Pt₅P₂ (C2/c) by optB88-vdW//rev-vdW-DF2 (remark: not checked against measurements) -> harmonic formation enthalpy at 298 K relative to solid Pt and black P -0.360 eV per atom
zinc-blende CuCl (F-43m) by optB88-vdW//rev-vdW-DF2 (remark: not checked against measurements; has imaginary modes) -> Δ_fH at T = 298 K, harmonic, referenced to Cu(s) + Cl₂(g) at p(Cl₂) = 1 bar -0.555 eV per atom